compound & symmetry & system & functional & remark & ionisation energy [eV] \\
\hline
Ga1 In1 Te5(100) slab & I-4, no. 82 & 4.0 Å thick film & DFT (PBEsol) & doubtful: the cell's symmetry or starting geometry may have kept it from a lower structure & 4.93 \\